First-principles data

Calculations on fluorine interstitial (F_i) in amorphous In-Ga oxide with In:Ga = 3:1 (at a site where it rests at charge -1 as a fluoride ion, with F bonded to In at 2.06 Å, In at 2.17 Å, Fermi level at the conduction band minimum, against ½F2) with HSE06 (relaxed in HSE06) (remark: a learned potential made the glass; not checked against measurements; one site in one model; includes a lasting rearrangement of the glass) yield a defect formation energy E^f[X^q] for q = -1 of -2.89 eV. Calculations on EtCp adsorbed on Al-terminated Ni2Al3(10-11) with rev-vdW-DF2 (remark: this method missed its lab check) yield a reaction energy of formation from gaseous CH4 and gaseous H2 of 5.29 eV.